DFT results

We ran r2SCAN+rVV10 on Cs3InBr6 in P42/m, #84 and found that its electron density of states mass is 0.61 m_e, its effective density of conduction states at 300 K is 1.2e+19 per cm³, its distance to the next conduction band is 0.17 eV, its hole mass is 6.9 m_e, its hole density of states mass is 7.6 m_e and its effective density of valence states at 300 K is 5.2e+20 per cm³.

We ran r2SCAN+rVV10 on NbMo2Se4S2 in R3m and found that its states at the Fermi level is 0.27 per eV per atom.

We ran r2SCAN on SrAu2In2 in P4/nmm, #129 and found that its reflectance (450 nm) is 64 %, its reflectance (550 nm) is 71 %, its reflectance (633 nm) is 73 % and its reflectance (650 nm) is 73 %.

We ran r2SCAN on HfZr3 in Pmm2 and found that its bulk modulus is 99 GPa.

We ran r2SCAN on Pd2AgGa6 in C2/m, #12 and found that its elastic constant (C44) is 22.4 GPa, its elastic constant (C55) is 44.9 GPa, its elastic constant (C66) is 49.2 GPa, its elastic constant (C15) is -49.1 GPa, its elastic constant (C25) is -5.1 GPa and its elastic constant (C35) is -27.7 GPa.

When B2 ScMg in Pm-3m, #221 is calculated with r2SCAN, the unscreened plasma energy of free electrons is 4.09 eV, the lowest plasmon is 11.95 eV, the plasmonic quality −ε1/ε2 at 633 nm is 0.18, the sunlight absorbed by an opaque piece is 42 %, the daylight through a 10 nm film is 27 % and the mean interband ε2 from 800 to 2500 nm is 21.

We ran r2SCAN on Y2RhAl in P21/m and found that its field gradient Vzz (Rh) is -11.7 ×10²¹ V/m², its field gradient's asymmetry (Rh) is 0.44, its field gradient Vzz (Al) is -1.07 ×10²¹ V/m², its field gradient's asymmetry (Al) is 0.94, its quadrupole coupling size (Al) is 3.78 MHz and its highest NQR line (Al) is 1.01 MHz.

When Fe3Pd12Al in P4/mmm, #123 is calculated with r2SCAN, the states at the Fermi level is 0.49 per eV per atom.